First-principles data

compound, symmetry, system, functional, remark, workfunction [eV], measured
Y2HfP3, I4/mmm, "(001) surface, 16.3 Å film", HSE03, -, 3.0, -
cubic IrMnTaTi (110) surface, F-43m, 6.5 Å slab, DFT (r2SCAN), doubtful, 4.5, -
TiFe2Rh, F-43m, "(110) surface, 6.2 Å film", DFT (r2SCAN), doubtful, 4.5, -
tetragonal Fe2WV (110) surface, P4/mmm, 3.9 Å slab, DFT-PBEsol, doubtful, 4.3, -
SiTe2 (silicon ditelluride), -, "Sb on the Si site in a sheet, substituted fraction x = 1/8", TPSS, doubtful, 4.8, -
trigonal Ag3AuPt2 (0001) surface, P-3m1, 7.1 Å slab, DFT (r2SCAN), doubtful, 4.9, -
cubic ZnPdRhMg (110) surface, F-43m, 8.6 Å slab, vdW-DF-C09, doubtful, 4.2, -
rhombohedral Cu2Ag2Co3 (11-20) surface, R3m, 3.9 Å slab, DFT (r2SCAN), -, 4.3, -
hexagonal Hf2CSi (11-20) surface, P63/mmc, 8.1 Å slab, DFT-PBEsol, -, 3.5, -
tetragonal YLa2Mg (110) surface, P4mm, 7.8 Å slab, r2SCAN+D3(BJ), -, 3.1, -
GaNbHf2, -, "slab cut parallel to the (110) plane, thickness ≈ 7 Å", DFT-PBEsol, -, 4.5, -
Pd4Au7, P-1, "(100) surface, 9.6 Å film", DFT-PBEsol, -, 5.1, -
cubic InCuAgHf (110) surface, F-43m, 9.2 Å slab, DFT (r2SCAN), -, 4.6, -
Rh2Pd3, -, "(0001) film, about 11 Å thick ({111} on the underlying cubic axes), with Co for the outermost Rh", HISS, -, 4.5, -
tetragonal GaCoGe (100) surface, P4/nmm, 3.9 Å slab, DFT (LDA), -, 4.7, -
orthorhombic ZnCu6Au5 (001) surface, Immm, 11.8 Å slab, vdW-DF2, -, 5.2, -
rhombohedral Ni3Rh2 (10-11) surface, R-3m, 8.9 Å slab, hybrid DFT (HSE06), "doubtful: the run may have ended in a false, metastable or unconverged electronic or spin state", 4.4, -
Zr2NbAg, -, "(110) film, about 7 Å thick", rMS-RPBEl, -, 3.9, -
hexagonal Hf6Sb2As (10-10) surface, P-62m, 19.4 Å slab, vdW-DF, -, 3.6, -
CrMo, -, "slab cut parallel to the (110) plane, roughly 10 Å in thickness, outermost Cr sites occupied by Fe", v2-sregTM, doubtful, 4.5, -
trigonal NiCo2VSi5 (11-20) surface, P3m1, 7.5 Å slab, r2SCAN+rVV10, -, 4.9, -
Cu3Ge, P63/mmc, "(10-10) surface, 13.6 Å film", r2SCAN+rVV10, -, 4.7, "Cu3Ge (Pmmn): work function = 4.47 eV (epitaxial film on sapphire, average value, Kelvin probe force microscopy)"
tetragonal Zr5Se4 (110) surface, I4/m, 21.9 Å slab, DFT (r2SCAN), -, 3.4, -
tetragonal Pd3Ti (100) surface, I4/mmm, 3.9 Å slab, DFT (r2SCAN), -, 4.7, -
tetragonal Al2Fe3Ti (101) surface, P4/mmm, 10.9 Å slab, DFT (r2SCAN), doubtful, 4.0, -
hexagonal Fe2Mg (10-10) surface, P63/mmc, 8.3 Å slab, HSE12, -, 3.8, -
Sc2S3 (discandium trisulfide), -, "F on the S site (3-fold site) in a sheet, substituted fraction x = 1/21", hybrid DFT (HSE06), doubtful, 4.7, -
tetragonal Al2PdFe (110) surface, P4/mmm, 6.2 Å slab, DFT (r2SCAN), doubtful, 4.8, -
TiPtAu, I4mm, "(110) surface, 11.8 Å film", DFT (r2SCAN), -, 4.8, -
Zr2Ti2N3, C2/m, "(001) surface, 10.2 Å film", DFT (r2SCAN), -, 3.6, -
monoclinic MoNbS2Se2, Cm, "freestanding sheet, 1L nanosheet", rev-vdW-DF2, doubtful, 5.7, -
monoclinic Ag3Au2 (001) surface, C2/m, 4.5 Å slab, MS1, -, 4.4, -